Computed values

Task: estimate the r2SCAN result for trigonal RaIr2P2(10-12) surface (P3221, #154).
Answer: surface energy γ 1.0 J m⁻²

Q: What does r2SCAN give for the (001) surface of CsSc2ThTe2 (P4mm)?
A: The surface energy γ is 0.2 J m⁻².

Q: What does r2SCAN give for the (001) surface of Ga2SiO5 (C2/c)?
A: The surface energy γ is 1.1 J m⁻².

Task: estimate the r2SCAN result for tetragonal LiAg4F5(110) surface (I4, #79).
Answer: surface energy γ 0.5 J m⁻²

Q: What does r2SCAN give for orthorhombic Ni2PtAl3(110) surface (Cmmm, #65) (NM calculation)?
A: The surface energy γ is 1.9 J m⁻².

Q: What does r2SCAN give for trigonal Th2Pa2O9(0001) surface (P-3m1, #164)?
A: The surface energy γ is 0.9 J m⁻².

Task: estimate the r2SCAN result for anti-NiAs-type RhB(10-13) surface.
Answer: surface energy γ 2.1 J m⁻²

Task: estimate the r2SCAN result for monoclinic Na8SrZnW2N8(11-2) surface (C2, #5) (remark: perhaps lowered by a distortion).
Answer: surface energy γ 0.8 J m⁻²